| formula | symmetry | method | result |
|---|---|---|---|
| KNaTl2Cl8 | I-4, tetragonal | r²SCAN+rVV10 | occupied Cl 3p band center relative to the valence band maximum -1.07 eV |
| Pb2I3Br | P6_3mc, hexagonal | r²SCAN+rVV10 | occupied Br 4p band center relative to the valence band maximum -2.06 eV |
| Ge5Te4Se | C2/m, monoclinic | r²SCAN+rVV10 | occupied Te 5p band center relative to the valence band maximum -3.43 eV; Se 4p orbital occupancy per atom 4.3; occupied Se 4p band center relative to the valence band maximum -3.60 eV |
| Ba3Ge2As4 | C2/c, monoclinic | r²SCAN+rVV10 | occupied As 4s band center relative to the valence band maximum -9.67 eV; As 4p orbital occupancy per atom 4.3; occupied As 4p band center relative to the valence band maximum -1.51 eV |
| RbTlCaBr4 | I4mm | r²SCAN+rVV10 | occupied Br 4p band center relative to the valence band maximum -1.01 eV |
| Tl3WBr6 | P2_1/c, monoclinic | r²SCAN+U+rVV10 | occupied Br 4p band center relative to the valence band maximum -2.31 eV |
| KAgThS3 | Cmcm, orthorhombic | r²SCAN+rVV10 | occupied Th 5f band center relative to the valence band maximum -1.09 eV; S 3p orbital occupancy per atom 4.7; occupied S 3p band center relative to the valence band maximum -1.79 eV |
| Rb2BiTe2 | Cmc2_1, orthorhombic | r²SCAN+rVV10 | occupied Te 5s band center relative to the valence band maximum -10.01 eV; Te 5p orbital occupancy per atom 4.8; occupied Te 5p band center relative to the valence band maximum -1.45 eV |
| CsPrCdTe3 | Cmcm | r²SCAN+rVV10 | occupied Te 5s band center relative to the valence band maximum -10.29 eV; Te 5p orbital occupancy per atom 4.8; occupied Te 5p band center relative to the valence band maximum -1.62 eV |
| Rb3TlAs2 | Ibam | r²SCAN+rVV10 | occupied As 4s band center relative to the valence band maximum -9.25 eV; As 4p orbital occupancy per atom 4.2; occupied As 4p band center relative to the valence band maximum -0.92 eV |
| BaLuAgTe3 | Cmcm | r²SCAN+rVV10 | occupied Lu 4f band center relative to the valence band maximum -5.52 eV; Te 5s orbital occupancy per atom 1.8; occupied Te 5s band center relative to the valence band maximum -10.95 eV; Te 5p orbital occupancy per atom 4.9; occupied Te 5p band center relative to the valence band maximum -2.44 eV |
| Cs2UI5Br | Cm | r²SCAN+U | occupied I 5p band center relative to the valence band maximum -1.27 eV; Br 4p orbital occupancy per atom 5.4; occupied Br 4p band center relative to the valence band maximum -2.05 eV |
| LaSeS | P2_1/c, monoclinic | r2SCAN | occupied S 3p band center relative to the valence band maximum -2.99 eV |
| wurtzite-kesterite copper zinc silicon sulfide | - | r2SCAN | occupied S 3p band center relative to the valence band maximum -4.23 eV |
| Na2In2Te3Se | C2, monoclinic | r²SCAN+rVV10 | occupied Te 5p band center relative to the valence band maximum -1.45 eV; Se 4p orbital occupancy per atom 4.8; occupied Se 4p band center relative to the valence band maximum -1.87 eV |
| Sr5Sn2Sb6 | Pbam, orthorhombic | r²SCAN+rVV10 | occupied Sb 5p band center relative to the valence band maximum -1.95 eV |
| Cs2SrCeSe4 | P2/m, monoclinic | r²SCAN+rVV10 | occupied Se 4p band center relative to the valence band maximum -1.18 eV |
| InIrSe3 | R-3, rhombohedral | r2SCAN | occupied Se 4p band center relative to the valence band maximum -3.46 eV |
| rubidium tin trichloride | Pnma, orthorhombic | r²SCAN+rVV10 | occupied Cl 3p band center relative to the valence band maximum -2.22 eV |
| Ba2Cu2ThSe5 | C2/m, monoclinic | r²SCAN+rVV10 | occupied Th 5f band center relative to the valence band maximum -1.83 eV; Se 4p orbital occupancy per atom 5.0; occupied Se 4p band center relative to the valence band maximum -2.79 eV |